Task: estimate the DD-RSH-CAM result for C8H5BrN4 (No. 2) (at 3 GPa).
Answer: calculated E_gap 4.60 eV